Simulation summary

Formula & Space group & Method & Theoretical density [g cm⁻³] & Mean nearest-neighbour distance [angstrom] & Unit-cell parameter a [angstrom] & Unit cell dimension c [angstrom] & Mean Ti-site bond distance (CN = 6) [angstrom] \\
\hline
TiZrCN & No. 123 & DFT (PBEsol) & 6.223 & 2.216 & 3.134 & 4.485 & 2.225 \\